Calculated properties

GdS2Br2 (space group P-1, no. 2), Gd-155 Mossbauer data / r²SCAN+rVV10 / δ(Gd) relative to the SmPd3 source 0.61 mm/s / electric quadrupole interaction parameter eQV_zz for gadolinium 2.18 mm/s / Vzz at the Gd nucleus 4.96 ×10²¹ V/m² / Gd quadrupolar asymmetry parameter ηQ 0.84
CsGdCr2O8 (space group P-3m1), 155Gd Mössbauer spectrum / r2SCAN meta-GGA / δ(Gd) relative to the SmPd3 source 0.53 mm/s / electric quadrupole interaction parameter eQV_zz for gadolinium -3.81 mm/s / Vzz at the Gd nucleus -8.66 ×10²¹ V/m² / Gd quadrupolar asymmetry parameter ηQ 0.00